Simulation summary

Q: What does r2SCAN+rVV10 give for Pd 5-atom cluster supported on TiN(111) with a complete O layer occupying the next layer of N sites (most stable horizontal arrangement) (remark: an idealized termination)?
A: The shortest Pd-Pd distance within the cluster is 2.60 Å, the shortest distance to a surface O atom is 2.09 Å, the net Bader charge on the cluster is 1.08 e, the net Hirshfeld spin moment on the cluster is 2.9 μB and the adhesion energy against the free cluster frozen in this shape (positive if bound) is 3.45 eV.